When the Ti-Ir-Zn compound Ti2Ir3Zn2 (space group C2/m, monoclinic) is calculated with r2SCAN, the mean imaginary dielectric constant ε₂ due to interband transitions at wavelengths of 800 to 2500 nm is 23.